Computed values

A neutral Zr vacancy (VZr) (14-fold site) in Zr3GaO (space group Cmcm, #63) (30-atom cell, from the pure elements) was studied in DFT-HSE06 (remark: doubtful: it includes the strain energy of another functional's geometry), where its defect formation energy equals 2.5 eV.
the Hf2AlN MAX phase(11-20) surface (7.9 Å film) was studied in r²SCAN+SOC, where its near-Fermi-level density of states (DOS, window half-width ≈ 0.2 eV) equals 0.515 states/eV per atom.
MgTaNi2 (space group P4/mmm, #123) was studied in DFT-HSE06 (remark: doubtful: it includes the strain energy of another functional's geometry), where its ΔH_f equals -0.2 eV per atom.
A (100) film of MoRu2Ni (about 8 Å thick ({11-20} on the underlying hexagonal axes)) was studied in optB88-vdW, where its E_vac − E_F equals 4.7 eV.
A P atom occupying a S lattice site (PS) in Mg4STe3 (space group Pmm2, #25) (1 in 4) was studied in DD-RSH-CAM (remark: doubtful), where its theoretical widest gap in the density of states around E_F equals 1.603 eV.
An I atom occupying a Se lattice site (ISe) (site 1 of 2) in tantalum diselenide (space group Cm, #8) (1 in 24) was studied in rVV10, where its near-Fermi-level density of states (DOS, window half-width ≈ 0.4 eV) equals 0.584 states/eV per atom.
the Pt2GeSi2(010) surface (space group P2_1/m, #11) (5.4 Å film) was studied in HSEsol+SOC, where its theoretical E_g equals 0.0 eV.
Neutral interstitial S (S_i) in Sc5PS4 (space group Immm, #71) (30-atom cell, from the pure elements) was studied in PET-MAD-S 1.6 (machine-learned potential), where its defect formation energy equals 2.8 eV.
Within DFT-PBEsol, MnRh5Se8 (space group I-4m2, #119) is found to have a near-Fermi-level density of states (DOS, window half-width ≈ 0.4 eV) of 0.518 states/eV per atom, a spin polarization near E_F of 6.06 % and a maximum local spin moment of 3.238 Bohr magnetons.
Within DFT-r2SCAN, the Hf3CuC(110) surface (space group Cmcm, #63) (6.3 Å film) is found to have a theoretical E_g of 0.0 eV.
CsAuTeSe2 (space group C2/c) was studied in OFR2 (remark: doubtful: it includes the strain energy of another functional's geometry), where its ΔH_f equals -0.5 eV per atom.
NbVAu10 (space group C2/m, #12) was studied in PBEsol+DMFT (remark: not the ground state), where its largest long-lived d-shell local moment in the paramagnetic state equals 3.186 Bohr magnetons and its max. d-shell μ_inst equals 3.380 Bohr magnetons.
Within DFT-PBEsol, a Zn atom occupying an Al lattice site (ZnAl) (site 2 of 2) in MgAl4O7 (space group C2/c, #15) (1 in 16) is found to have a total spin moment m_s of the cell of 1 Bohr magnetons and a maximum local spin moment of 0.230 Bohr magnetons.
Within DFT-PBEsol, Cl substituting for C in AgBC4N4 (space group P-43m) (6.25% Cl) is found to have a total spin moment m_s of the cell of 1 Bohr magnetons and a maximum local spin moment of 0.792 Bohr magnetons.
the Rb2PdCl3I(110) surface (space group Amm2, #38) (6.2 Å film) was studied in DFT-HSE06, where its ionization potential (IP) equals 6.2 eV.
the tin monosulfide(110) surface (space group P4/nmm, #129) (8.8 Å film) was studied in DFT-r2SCAN, where its ionization potential (IP) equals 4.8 eV. In experiments on SnS (Pnma), the ionisation energy is 4.71 eV (single crystal, 300 K, XPS).
Within PET-OMAD-S (machine-learned potential), BaSrAgB2S6 (space group Cm, #8) is found to have a ΔH_f of -1.0 eV per atom.
Within r²SCAN+SOC, the CaRhBi(010) surface (space group Pnma, #62) (9.3 Å film) (remark: doubtful: it includes the strain energy of another functional's geometry) is found to have a surface energy of 0.8 J/m2.
the In3B2PAs4(010) surface (space group Imm2, #44) (7.6 Å film) was studied in DFT-HSE06, where its theoretical E_g equals 0.0 eV.
the La2Hf2O5Se2(101) surface (space group I4/mmm, #139) (12.0 Å film) was studied in HISS+SOC, where its theoretical lowest direct band-gap energy E_dir equals 2.938 eV.
Within r²SCAN+D3(BJ), the RhAl3(11-20) surface (space group P6_3/mmc, #194) (6.4 Å film) is found to have a near-Fermi-level density of states (DOS, window half-width ≈ 0.2 eV) of 0.325 states/eV per atom.
Within DFT (LDA), YSc3Te8 (space group C2, #5) (remark: doubtful: it includes the strain energy of another functional's geometry) is found to have a ΔH_f of -1.1 eV per atom.
Within rVV10, WSnS4 (space group Pmmn) is found to have a frequency of the lowest Γ-point optical mode (negative values denote imaginary frequencies) of 22.32 cm^-1.
Within DFT-r2SCAN, Hf4AuZnC2 (space group P-6m2, #187) is found to have a near-Fermi-level density of states (DOS, window half-width ≈ 0.2 eV) of 0.521 states/eV per atom.